First-principles data

Calculations on the Au(111)/TiS$_2$(0001) interface with r2SCAN+rVV10 yield a shortest nearest-neighbor distance across the interface of 2.59 Å and an interface dipole barrier of -0.772 eV.

With r2SCAN+rVV10, we obtain for the Ni$_3$P(110)/CoSi(100) interface, coincidence cell 3 a work of separation W$_{sep}$ of 3.27 J/m^2, a shortest nearest-neighbor distance across the interface of 2.19 Å and a contact potential difference Φ(Ni$_3$P) − Φ(CoSi) of 0.293 eV.

Calculations on the Y$_2$SiO$_5$(001)/Sb(0001) interface with r2SCAN+rVV10 with HSE06 band edges yield an n-type Schottky barrier height of 3.72 eV.

Calculations on MoSe$_2$(0001) on top of BaMg$_2$As$_2$(0001), coincidence cell 2 with r2SCAN+rVV10 with HSE06 band edges yield a valence band step from BaMg$_2$As$_2$ to MoSe$_2$ of -0.873 eV and a conduction band step from BaMg$_2$As$_2$ to MoSe$_2$ of -1.05 eV.

Calculations on the Y$_2$SiO$_5$(001)/Zn(0001) interface with r2SCAN+rVV10 with HSE06 band edges yield an n-type Schottky barrier height of 3.05 eV.

With r2SCAN+rVV10 with HSE06 band edges, we obtain for an YOBr/In2Se3-down heterobilayer a conduction band step from In$_2$Se$_3$-down to YOBr of 1.84 eV.

Calculations on R3m InSe(0001) on F-43m BeTe(111)B with r2SCAN+rVV10 yield a work of separation W$_{sep}$ of 0.432 J/m^2, a shortest nearest-neighbor distance across the interface of 2.26 Å and an interface dipole barrier of -1.01 eV.

Calculations on monolayer MoTe2 on TaC(100) with r2SCAN+rVV10 with HSE06 band edges (remark: this method failed a lab check: a barrier's change between two contacts, against spectra) yield an n-type Schottky barrier height of 0.258 eV and a p-type Schottky barrier height of 1.12 eV.

Calculations on the VN(100)/1L-HfSe$_2$ contact with r2SCAN+rVV10 yield an unrelaxed separation energy per unit area of 0.569 J/m^2, an interfacial spacing of 3.03 Å, a work function Φ of the contact of 3.80 eV and a vacuum level shift on adding the 2D layer of 1.12 eV.

With r2SCAN+rVV10, we obtain for C2/m BiSe2(100) on I-42d CuInSe2(110) a work of separation W$_{sep}$ of 0.681 J/m^2, a shortest nearest-neighbor distance across the interface of 2.42 Å and an interface dipole barrier of -0.589 eV.

Calculations on La$_4$Ti$_3$O$_{12}$(10-14) on top of TiO$_2$(112) [I4$_1$/amd], coincidence cell 2 with r2SCAN+rVV10 with HSE06 band edges yield a valence band step from TiO$_2$ to La$_4$Ti$_3$O$_{12}$ of 0.254 eV and a conduction band step from TiO$_2$ to La$_4$Ti$_3$O$_{12}$ of 1.16 eV.

With r2SCAN+rVV10, we obtain for PtSSe on PtTeS a binding energy per unit area of 15.7 meV/Å^2, an interlayer spacing of 3.32 Å and an interfacial dipole step ΔV of -0.294 eV.

With r2SCAN+rVV10, we obtain for the ScSe(100)/Sb$_2$Se$_3$(100) interface, coincidence cell 2 a shortest nearest-neighbor distance across the interface of 2.59 Å and an interface dipole barrier of -0.626 eV.

Calculations on the CuBS$_2$(101)/CuInSe$_2$(101) interface, coincidence cell 2 with r2SCAN+rVV10 yield a work of separation W$_{sep}$ of 0.829 J/m^2, a shortest nearest-neighbor distance across the interface of 2.25 Å and an interface dipole barrier of -0.144 eV.

With r2SCAN+rVV10, we obtain for the Ni(111)/rhombohedral Ga$_2$O$_3$(0001) interface (remark: this method failed a lab check: work of separation) a work of separation W$_{sep}$ of 1.43 J/m^2.

With r2SCAN+rVV10 with HSE06 band edges, we obtain for a WS$_2$/CdPSe$_3$ heterobilayer a conduction band step from CdPSe$_3$ to WS$_2$ of 0.0598 eV.

With r2SCAN+rVV10, we obtain for Pm-3m NiAl(110) on Pm-3m RuAl(110), fit 2 a work of separation W$_{sep}$ of 4.34 J/m^2, a shortest nearest-neighbor distance across the interface of 2.51 Å and a contact potential difference Φ(NiAl) − Φ(RuAl) of 0.0985 eV.

With r2SCAN+U, we obtain for the (01-12) face of CaNi$_4$O$_8$ (space group R-3m, No. 166) a specific surface energy of 0.94 J/m^2.

Calculations on the Mg$_2$PN$_3$(100)/BaSiO$_3$(001) interface with r2SCAN+rVV10 yield a work of separation W$_{sep}$ of 1.17 J/m^2, a shortest nearest-neighbor distance across the interface of 1.98 Å and an interface dipole barrier of 0.267 eV.

With r2SCAN+rVV10, we obtain for the CuCl(110)/BP(110) interface a work of separation W$_{sep}$ of 1.06 J/m^2, a shortest nearest-neighbor distance across the interface of 1.88 Å and an interface dipole barrier of -0.0511 eV.

With r2SCAN+rVV10, we obtain for I4/mmm In(001) on Cmc21 K2S3(010) a shortest nearest-neighbor distance across the interface of 2.53 Å and an interface dipole barrier of 0.0732 eV.

Calculations on F-43m LiAlSi(110) on Pm-3m BaSnO3(110) with r2SCAN+rVV10 with HSE06 band edges yield a valence band step from BaSnO$_3$ to LiAlSi of 3.16 eV and a conduction band step from BaSnO$_3$ to LiAlSi of 1.04 eV.

Calculations on the ZrGeTe$_4$(010)/AlGaAs$_2$(100) [zincblende (110)] interface, coincidence cell 3 with r2SCAN+rVV10 yield a work of separation W$_{sep}$ of 0.169 J/m^2, a shortest nearest-neighbor distance across the interface of 2.86 Å and an interface dipole barrier of -0.278 eV.

Calculations on Im-3m W(100) on R-3c AlF3(01-12) with r2SCAN+rVV10 (remark: this method failed a lab check: work of separation) yield a work of separation W$_{sep}$ of 0.939 J/m^2.

With r²SCAN, we obtain for La5Ga2Bi (space group I4/mcm) a density of 6.80 g/cm^3, an energy relative to competing phases of 4 meV/atom, an E$_{coh}$ per atom of 4.16 eV/atom and a density of states at the Fermi level of 0.71 per eV per atom.

With r2SCAN+rVV10 with HSE06 band edges, we obtain for NaCl(110) on top of Ta$_2$O$_5$(100), coincidence cell 2 a valence band step from Ta$_2$O$_5$ to NaCl of 0.346 eV and a conduction band step from Ta$_2$O$_5$ to NaCl of 2.34 eV.

With r2SCAN+rVV10 with HSE06 band edges, we obtain for hexagonal MoS$_2$(0001) on top of ZnSe(110) a valence band step from ZnSe to MoS$_2$ of 0.418 eV and a conduction band step from ZnSe to MoS$_2$ of -0.478 eV.

Calculations on the Ta$_2$Se$_3$(10-1)/ZnPdF$_6$(01-12) interface with r2SCAN+rVV10 (remark: this method failed a lab check: work of separation) yield a work of separation W$_{sep}$ of 0.915 J/m^2.

Calculations on the Ag(111)/BAs(111)A interface, coincidence cell 3 with r2SCAN+rVV10 (remark: this method failed a lab check: work of separation) yield a work of separation W$_{sep}$ of 1.53 J/m^2.

Calculations on the interface of PbZr$_x$Hf$_{1-x}$O$_3$ (x = 0.5) with BaSnO$_3$ (substrate: BaSnO$_3$(001)) with a dielectric-dependent hybrid + spin-orbit coupling (remark: this method failed a lab check: barrier for electrons) yield a conduction band step from PbZr$_{0.5}$Hf$_{0.5}$O$_3$ to BaSnO$_3$ of -1.58 eV.

Calculations on MoO$_3$(100) on top of Mg$_2$Si(111) with r2SCAN+rVV10 with HSE06 band edges yield a valence band step from Mg$_2$Si to MoO$_3$ of -2.75 eV and a conduction band step from Mg$_2$Si to MoO$_3$ of -0.0802 eV.

Calculations on the Ir(111)/Na$_2$S(111) interface with r2SCAN+rVV10 (remark: this method failed a lab check: work of separation) yield a work of separation W$_{sep}$ of 0.611 J/m^2.